Simulation summary

| Compound | Theory | Remark | Single-path hopping rate in the most favorable direction at 25 °C [s⁻¹] | Single-path hopping rate in the most favorable direction at 100 °C [s⁻¹] | Single-path hopping rate in the most favorable direction at 250 °C [s⁻¹] | Single-path hopping rate in the most favorable direction at 400 °C [s⁻¹] |
|---|---|---|---|---|---|---|
| a single Ti adatom on Cu(100) under 1.5% of biaxial compression | transition-state theory on r2SCAN+rVV10 | not checked against measurements | 2.7e+06 | 4.6e+07 | 1.1e+09 | 6.8e+09 |
| single Co adatom on the Ru(10-10) surface | transition-state theory on RPBE with PBEsol's prefactor | the same calculation in r2SCAN+rVV10 missed its lab check on barriers; the slab's magnetism may be an artefact | 4.9e+06 | 8.6e+07 | 2.3e+09 | 1.4e+10 |